First-principles data

Compound & Symmetry & System & Method & Average outward displacement of the defect's nearest neighbors [angstrom] & Maximum atomic displacement in the host lattice [angstrom] \\
\hline
Si3Ge2Sn & P3m1 & neutral germanium-on-tin antisite defect, 24 atoms/cell & DFT (PBEsol) & -0.117 & 0.139 \\
scandium indium gallium oxide Sc2InGaO6 & P-3m1 & neutral vacancy on the oxygen sublattice (next to 3 Ga and 1 Sc), 30 atoms/cell & DFT (PBEsol) & 0.305 & 0.892 \\
potassium tantalum niobium oxide K2TaNbO6 & Pm & neutral vacancy on the oxygen sublattice (site 1 of 5), 30 atoms/cell & DFT (PBEsol) & 0.070 & 0.118 \\
α-BeBr2 & - & neutral vacancy on the bromine sublattice, 30 atoms/cell & r2SCAN+D3(BJ) & 0.007 & 0.344 \\